1. aqueous [CeF3(OH)]⁻, tetrahedral, doublet: ωB97M-V/SMD//B3LYP-D4 with no outer waters lowest Ce–F WBI 0.63, largest WBI among the Ce–F bonds 0.66, Wiberg bond order of the Ce–hydroxide bond 0.71